DFT results

Compound  Space group  Case  Method  Vacuum work function [eV]
RuCuAl4 (11-20) surface  #166  6.1 Å film  DFT-PBEsol  4.4